The $\mathrm{F_{O}}$–$\mathrm{La_{Hf}}$ complex in polar orthorhombic HfO$_2$ (Pca2$_1$, #29) was studied in HSE06 hybrid DFT (remark: the host may rearrange around F_O–La_Hf(+2); shallow levels aren't counted), where its maximum stable defect charge q equals 2 e.
Within HSE06 hybrid DFT, F on O's site next to a vacancy of Zr in HfZrO4 (Pc) (an ordered alloy) (remark: F_O–v_Zr(+1) can rearrange into a lower defect; the host may rearrange around F_O–v_Zr(+1); F_O–v_Zr can rearrange into a lower defect; shallow levels aren't counted) is found to have a maximum stable defect charge q of 1 e.
Within HSE06 hybrid DFT, Cd on Ga's site next to Sn on Ga's site in wurtzite GaN (P63mc) (remark: shallow levels aren't counted) is found to have a maximum stable defect charge q of 1 e and a lowest charge at which the defect is stable of 0 e.
The $\mathrm{Sn_{Si}}$–$\mathrm{Ni_{i}}$ complex in Si was studied in HSE06 hybrid DFT (remark: shallow levels aren't counted), where its maximum stable defect charge q equals 1 e.
Within HSE06 hybrid DFT, the $\mathrm{Ge_{Al}}$–$\mathrm{La_{Al}}$ complex in alpha-Al$_2$O$_3$ (remark: shallow levels aren't counted) is found to have a maximum stable defect charge q of 3 e.